First-principles data

hexagonal In2 Sn1 Ti12 Tl1 in P-6m2
functional: PBEsol
frequency of the lowest Γ-point optical mode (negative values denote imaginary frequencies): 75.33 cm^-1